[HSE06-D3(BJ) on r²SCAN+rVV10 geometries] a bilayer of WSSe (Se-W-S from the bottom) on WSe2 midway between AbA BcB and AbA CaC stacking, sites lettered from the bottom, anions in capitals, strained to a common lattice (remark: not checked against measurements): ΔV (top vacuum − bottom vacuum) = -731.8 mV
[r²SCAN+rVV10//rev-vdW-DF2] NbCp(CO)4 adsorbed on Si-terminated NbSi2(10-12) (remark: the same calculation in rev-vdW-DF2 missed its lab check on binding energies; some starts fell apart, so it may be short-lived): harmonic free energy of adsorption at 10 Pa and 200 °C = -0.21 eV, harmonic free energy of adsorption at 10 Pa and 300 °C = 0.10 eV, harmonic free energy of adsorption at 10 Pa and 400 °C = 0.42 eV
[optB88-vdW//rev-vdW-DF2] adsorbed layer of Ni atoms on Al/Ni-terminated NiAl(110), slab area 0.94 × 10⁻¹⁴ cm² per cell (remark: not checked against measurements; the program warned about an electronic state): average formation energy per adsorbate at a coverage of 22.4 nm⁻², relative to bulk Ni = 0.28 eV
[r²SCAN] low-density amorphous InGaZnO₄ (4.75 g/cm³), O atom (bonded to 2 In, 1 Ga and 1 Zn; 3.28 Å from the defect) at an O vacancy (charge +2; the missing O was bonded to 2 In and 1 Ga; nearest metals In at 1.9 Å, In at 2.5 Å, Ga at 2.7 Å, Ga at 3.4 Å and In at 3.8 Å) (remark: such values missed their lab check; a learned potential made the glass): nuclear quadrupole coupling constant C_Q of ¹⁷O = 1.60 MHz, asymmetry parameter η of the electric field gradient tensor = 0.38
[rev-vdW-DF2] CH₂C(NH₂)NH₂(ads) on NiSi(111) with Ni/Si termination (remark: this method missed its lab check on binding energies): harmonic free energy of adsorption at 10 Pa and 200 °C = -0.81 eV, harmonic free energy of adsorption at 10 Pa and 300 °C = -0.52 eV, harmonic free energy of adsorption at 10 Pa and 400 °C = -0.24 eV
[r²SCAN+rVV10] Cu monomer on a monolayer of Mo strained pseudomorphically to Ru(0001) (remark: this method missed its lab check on metal adatoms; the added element's arrangement is assumed): adsorption energy relative to the free atom (negative = bound) = -3.913 eV
[r²SCAN + transition-state theory with a kT/h prefactor] C dangling bond back-bonded to three Si atoms near the Al₂O₃/4H-SiC(0001) interface, 1.0 Å into the 4H-SiC from interface 2, the C face, (000-1), of 4H-SiC against Al2O3, total charge 0, reaction: C-H → bare C + H in a nearby bond (remark: one path at one site in one model; the same calculation in HSE06 missed its lab check): lg(kf/s⁻¹), ZPE-corrected, at 125 °C = -23.4, lg(kf/s⁻¹), ZPE-corrected, at 400 °C = -8.3
[r²SCAN ΔSCF on r²SCAN+rVV10 geometries] hydroxylated monoclinic ZrO₂ (-111) facet with 4.5 μ-OH groups per nm², C atom (in C9H24N3Zr; bonded to 3 H and C; one of 3 alike) of the adsorbed product of the step O-H* + Zr(NEtMe)4 → O-Zr(NEtMe)3* + HNEtMe, areal coverage of 0.75 per square nanometer (remark: its lab check passed, but had no case like this; the product may have lower forms): C 1s binding energy (referenced to the vacuum level of the adsorbate-free surface, calibrated to one measured line) = 289.24 eV
[LC-ωPBE-D3(BJ)/SMD//B3LYP-D4] wet-etch step in which aqueous OH⁻ cleaves SiH₃-Cl at the Si-Cl bond, direct reaction in 1 M etchant without forming an adduct, 3 extra explicit solvent waters (remark: this method missed its lab check; rough, as its top isn't a saddle): Gibbs free energy barrier at 25 °C (largest rise from the reactants or any preceding minimum) = 33.5 kJ mol⁻¹, log₁₀(k_TST/s⁻¹) per bond (25 °C, [etchant] = 1 M) = 6.9
[r²SCAN-D4//ωB97X-D3(BJ)] gas-phase dissociative ionization e⁻ + Hf(EtCp)(NMe2)2 → Hf(EtCp)(NMe2) + NMe2⁺ + 2 e⁻ (remark: not checked against measurements; a ground state's spin is unsure; the ion is taken intact, though it has a lower isomer): 0 K thermochemical threshold energy = 12.55 eV
[RPBE] regular Ga-O bond near the interface of Al2O3 on Ga-terminated GaAs(001), 0.6 Å into the amorphous Al2O3 from interface 1, the upper cation-terminated (001) face of GaAs against Al2O3, total charge 0, reaction: Ga-O + H2 → Ga-H + H-O (remark: one path at one site in one model; not checked against measurements): initial-state energy on the reaction path, measured from the bare neutral site and isolated H₂ = 0.95 eV, energy of the transition state with respect to the neutral site plus free H₂ = 1.92 eV, EFS relative to neutral site + H₂(g) = 1.59 eV
[r²SCAN+rVV10] HfO₂:Ti (Pca2₁, Ti on 12.5% of cation sites), biaxially strained (0%) (111) film, one Hf₂₈Ti₄O₆₄ special quasi-random supercell, monodomain state, direction 1 the long axis and direction 3 the polar axis, with P measured from fluorite (remark: not checked against measurements): e33 = -1.88 C m⁻², e31 = -3.01 C m⁻², e32 = -2.12 C m⁻², e15 = -0.52 C m⁻², e24 = 0.68 C m⁻²
[ωB97X-D3(BJ)] gaseous TeCl(SH)⁻, doublet, anion of: chloro(sulfanyl)tellurium: Hirshfeld charge of the tellurium atom = -0.13 e, Hirshfeld charge of the chlorine atom = -0.56 e, SH group Hirshfeld charge = -0.31 e, Hirshfeld atomic spin population of tellurium = 0.76, Hirshfeld atomic spin population of chlorine = 0.09, Hirshfeld spin population on the sulfanyl ligand = 0.14
[r²SCAN+rVV10] substitutional La on the Al site at the 180° domain wall lying in the (10-10) plane of wurtzite AlN, IDB* zigzag inversion boundary, net charge 0 on the defect, defect density on the wall 1 per 93 Å², wall moving as a whole flat front (remark: not checked against measurements): energy barrier for the domain wall to step through the defect in the easier direction = 3.476 eV, domain-wall step barrier through the defect, harder direction = 3.521 eV, maximum cumulative energy rise as the domain wall passes the defect, easier direction = 3.613 eV, ΔE_barrier for the DW to pass the defect, overall, harder direction = 3.666 eV, total barrier to moving the same area of domain wall with no defect present = 3.109 eV
[DD-RSH-CAM] wurtzite zinc(II) oxide [P6₃mc, #186], Fe-on-Zn substitution (remark: this charge state isn't settled): nearest-neighbour Fe–O distance, charge state +2 = 1.88 Å, magnitude of the Fe displacement from its lattice site for defect charge +2 = 0.01 Å, nearest-neighbour Fe–O distance, charge state +1 = 1.88 Å, magnitude of the Fe displacement from its lattice site for defect charge +1 = 0.01 Å
[ωB97X-D3(BJ)] gaseous GeEt, name: ethylgermanium: Ge–C distance (center to ligand) = 1.987 Å
[rev-vdW-DF2] MoOCl₄ on Mo(110) with 14.3 preadsorbed Zn atoms per nm², slab area 1.12 × 10⁻¹⁴ cm² per cell: sum of net atomic Bader charges over the adsorbate = -1.09 e, Δφ on adsorption = 0.51 eV, highest harmonic vibrational frequency of the adsorbate = 1028 1/cm
[HSE] Ge vacancy near the interface of coherently strained Si₀.₇₅Ge₀.₂₅ on a Si(001) substrate, 7.6 Å into the Si0.75Ge0.25 from interface 1, at a site bonded to 2 Ge + 2 Si, Fermi level at the VBM of Si0.75Ge0.25, against Ge (remark: one site in one model; not checked against measurements): defect formation energy in charge state +2 = 3.82 eV, defect formation energy in charge state +1 = 3.64 eV, defect formation energy in charge state 0 = 3.53 eV, defect formation energy in charge state -1 = 4.00 eV
[TASK on r²SCAN geometries] InGaZnO₄:Al (R3m, 11.1% substitution on the Zn site, [Al] = 1.4×10²¹ cm⁻³), crystal with separate Ga and Zn layers, neutral dopants in a periodic supercell, undoped r2SCAN lattice parameters, without SOC (remark: the same calculation in HSE06 missed its lab check): absorption-edge blueshift of the pristine host in the rigid-band approximation (RBA) at equivalent electron doping = 1.265 eV, m*_opt (undoped host, rigid bands, same electron concentration) = 0.476 mₑ, bare plasma energy for the same number of electrons in the rigid bands of the undoped host = 1.99 eV
[r²SCAN + T-matrix and Boltzmann transport] zincblende boron phosphide, Be-on-B substitution, 1E20 defects/cc, defect charge -1, free-carrier scattering off (remark: this method missed its lab check on dopants that give free carriers): lattice thermal conductivity at 300 K with a boundary scattering length of 20 nm = 30.8 W/(m·K), lattice thermal conductivity at 300 K with a boundary scattering length of 100 nm = 83.0 W/(m·K), lattice thermal conductivity at 300 K with a boundary scattering length of 1000 nm = 193 W/(m·K)
[r²SCAN+rVV10] pristine rutile SnO₂(110), reaction Sn(tfac)* + Htfac(g) → Sn(tfac)2* + H* (on O) (tfac = trifluoroacetylacetonate) at a top Sn atom (originally bonded to 5 O), periodic surface cell, 1.29 nm² in area (remark: not checked against measurements; a state may be metastable; crowded by its periodic images; sensitive to the slab's thickness): ligand-uptake reaction energy = -0.27 eV
[LC-ωPBE-D3(BJ)/SMD//B3LYP-D4] Ge–N bond cleavage in Ge(OH)₃-NH₂ (a cluster model of an oxidized germanium nitride surface) by HCl in aqueous solution, 3 additional explicit water molecules, 1 M preassociated etchant, associative pathway (remark: this method missed its lab check): Gibbs free energy of association of the separated reactants into the reactant complex at 25 °C = -28.9 kJ mol⁻¹, relative Gibbs energy of TS1 (Ge-Cl formation, 25 °C, separated reactants taken as zero) = -15.6 kJ mol⁻¹, ΔGIM relative to the sum of the isolated reactants (adduct intermediate, T = 25 °C) = -35.8 kJ mol⁻¹, Gibbs free energy of TS2 (Ge–N bond cleavage) relative to the separated reactants at 25 °C = -2.8 kJ mol⁻¹, ΔGPC relative to isolated reactants (T = 25 °C) = -45.8 kJ mol⁻¹
[r²SCAN] h-boron nitride [P6₃/mmc, #194], interstitial H atom complexed with a Mg-on-B substitution, at the measured lattice, charge 0, Cs symmetry, local vibrational mode: the only one, mainly a stretch of N-H: single-mode anharmonic fundamental ν01 = 3192 1/cm, first-overtone band position including anharmonicity = 6218 1/cm, anharmonic fundamental frequency with H replaced by D = 2368 1/cm, anharmonic H/D frequency ratio = 1.348, (ν_anh − ν_harm)/ν_harm = -4.8 %
[B3LYP-D4/C-PCM] the intermediate in the aqueous cleavage of the Si-H bond of Si(OSiH3)2(SiH3)-H (a cluster model of silicon's native oxide) by water, 3 further explicit waters, in pure water, associative path; at this point: adduct: Si(central)–H(leaving) bond length = 1.497 Å
[r²SCAN+rVV10//rev-vdW-DF2] reaction 1/2 [RhCl3]2(g) + SiH3CH3(g) → Rh(s) + SiCl3CH3(g) + 3/2 H2(g) (remark: this method missed its lab check, putting depositions too far uphill): ΔEel for the reaction = -4.38 eV, ΔG_rxn (200 °C, each gas at 1 bar) = -4.78 eV, ΔG_rxn (300 °C, each gas at 1 bar) = -4.86 eV, ΔG_rxn (400 °C, each gas at 1 bar) = -4.93 eV
[r²SCAN+rVV10] ordinary-density a-SiO₂ constructed with a bond-switching algorithm, reaction Si-O + H2O → Si-OH + H-O of one molecule with one Si-O bond, attack on Si bonded to 4 O, cleaving one 1.64 Å bond to O that bridges 2 Si at 143°, site chosen for low product energy (remark: barely checked against measurements; the glass is a bond-switching model; probably about 0.2 eV too low, to judge by coupled cluster on molecules): energy of the transition state with respect to the separated reactants (free molecule and glass) = 0.69 eV, Ea (from the molecule's lowest state next to the bond) = 1.03 eV
[CCSD(T)//ωB97X-D3(BJ)] dissociative electron attachment to gas-phase IO₂ yielding O⁻ and IO (remark: not checked against measurements): 0 K thermochemical threshold energy = 1.13 eV
[B2GP-PLYP-D3(BJ)//ωB97X-D3(BJ)] gas-phase dissociative ionization e⁻ + Co(EtCp)2 → Co(EtCp) + EtCp⁺ + 2 e⁻ (remark: not checked against measurements; a ground state's spin is unsure): 0 K thermochemical threshold energy = 11.63 eV
[HSE06 ΔSCF on r²SCAN+rVV10 geometries] amorphous Si₃N₄ (NH₂: 4.3 nm⁻², NH: 4.3 nm⁻²), Si atom (in C3H9Si; bonded to 3 C, and to N of the surface) of the adsorbed product of the step N-H* + SiMe3(NMe2) → N-SiMe3* + HNMe2, areal coverage of 0.86 per square nanometer (remark: not checked against measurements; one small patch, and a learned potential made the glass; the surface is metastable, as it has a lower form; the product may have lower forms): Si 2p3/2 core-level shift relative to Si bonded to N and 3 C in gas-phase SiMe3(NMe2) = -1.36 eV
[ωB97M-V/C-PCM//B3LYP-D4] splitting of Y(OH)₂(H₂O)-OY(OH)₂(H₂O) (Y₂O₃ model cluster) at the Y–O bond by H₂O₂ (its O–O bond remaining unbroken) under aqueous conditions, 3 additional explicit water molecules, 1 M etchant, alternative to the lowest pathway found, incoming group binds to the metal first (remark: this method missed its lab check; the metal has fewer neighbors than in many solids, so may react far more easily than its film; the metal may hold too few waters; ωB97M-V's barriers on metals are below measured ones; forms with a further bridge, which can be much lower, were left out): Gibbs free energy barrier at 25 °C (largest rise from the reactants or any preceding minimum) = 65.3 kJ mol⁻¹
[HSE] LiMg₂Ga [Fm-3m, #225], structure optimized with r2SCAN: ρλ at constant λ = 24.6 ×10⁻¹⁶ Ω m²
[GGA-PBEsol] Ta_3 on clean monoclinic HfO₂(-111), unreacted with the surface (remark: the same calculation in r2SCAN+rVV10 missed its lab check): energy of the heaped or upright form less the flat-lying form = 2.47 eV